DFT results

r2SCAN+rVV10 run on free-standing (011) slab of polar orthorhombic (Pca21) HfO2 with 8 cation layers, bulk P along [001], H2O surface density of 4 per 37 Å² on each of the two faces (remark: not checked against measurements) finished: mean Bader charge of H2O bound to no cations (at the polarization's negative face) = -0.01 e, average M–H2O bond length for H2O attached to 1 metal center at the P− surface = 2.25 angstrom, average Bader charge q_B of H2O attached to 1 cation on the negatively polarised face = 0.02 e
ωB97M-V/C-PCM//B3LYP-D4 run on splitting of the Si–Si bond of the SiGe model cluster SiH2(OH)-Si(GeH3)3 in water with HF2⁻ as the etching species, associative attack at 1 molar etchant, with 3 more water molecules included explicitly (remark: this method missed its lab check; the change with temperature is unreliable) finished: log10 of the pseudo-first-order Eyring rate constant per bond in s⁻¹ at 80 °C and 1 mol/L etchant = 2.6
B3LYP-D4/C-PCM run on fifth transition state in the aqueous cleavage of the Si-O bond of Si(OH)3-OAl(OH)2(H2O) (a cluster model of a silicate of Al) by HF, 3 further explicit waters, etchant at 1 mol/L, associative path; at this point: Si-O breaks finished: Si-O bond distance (bond to the leaving group) = 2.279 angstrom, abs(ν_imag) = 142 cm^-1
r2SCAN on HSE06 geometries run on diamond cubic silicon (Fd-3m, cubic), Sb-vacancy pair (SbSi–VSi), charge -2, spin 1/2, about D3d symmetry, nucleus: Si with 4 Si at 2.36 to 2.37 Å, 6.06 Å from the atom with the most spin, mean of 6 alike (remark: probably depends on the cell's size; sensitive to the k-mesh) finished: N↑ − N↓ in the atom's Voronoi cell = 0.007 electrons